rhombohedral CaGeTe2 [R-3m, rhombohedral] was studied in DFT-HSE06, where its electron band mass equals 0.21 m_0.